DFT results

HSE12s run on orthorhombic Ir5Nb (Cmmm) finished: computed band gap E_g = 0.00 eV